compound, space group, system, method, remark, me* [m_e]
Li2NbBiO6, No. 148, -, PBE, -, 0.67
InGaSe2, R3m, -, r2SCAN+D4, -, 0.11
YInSSe2, No. 160, "nanosheet, 1 layer", PBE+D3(BJ), -, 0.46
Ba2SrSn3O9, No. 164, -, PBE, -, 0.14
Na6AgAuO2, No. 225, -, BLYP+D3(BJ), -, 0.20
Hf2N2S, No. 194, -, PBEsol, -, 0.44
Bi2Sb2STeSe4, Pm, -, PBE+D3, -, 0.26
ordered CdTe0.125Se0.875, No. 156, -, PW91, -, 0.05
ordered InTe0.25Se0.5S0.25, No. 6, -, PBEsol+D3(BJ), -, 0.08
ordered Ba3Hf0.5Ti0.5O5, No. 121, -, PBE+U, doubtful, 1.47
In3Al2GaZn3O12, No. 8, -, PBE+D3, -, 0.23
Rb2CdICl3, No. 71, -, PBE, -, 0.48
ordered CsYHgSe2.5S0.5, No. 38, -, vdW-DF-cx, -, 0.25
La4Hf3O12, No. 148, -, PBE, -, 1.47
Na3MnCAsO7, No. 11, -, optB86b-vdW, -, 0.53
ScGa3O6, No. 146, -, PW91, -, 0.32